DFT results

HSE06 hybrid DFT predicts that InLu$_{2}$Ni$_{2}$ (Cmmm, no. 65) (a < b setting) (remark: not checked against measurements) has a ballistic-limit conductance per cross-sectional area, current crossing the (001) plane of 0.549 ×10¹⁵ S/m², a ballistic-limit conductance per cross-sectional area, current crossing the (100) plane of 0.626 ×10¹⁵ S/m², a ballistic-limit conductance per cross-sectional area, current crossing the (010) plane of 0.312 ×10¹⁵ S/m², a ballistic-limit conductance per cross-sectional area, current crossing the (110) plane of 0.619 ×10¹⁵ S/m², a ballistic-limit conductance per cross-sectional area, current crossing the (101) plane of 0.683 ×10¹⁵ S/m² and a ballistic-limit conductance per cross-sectional area, current crossing the (011) plane of 0.558 ×10¹⁵ S/m².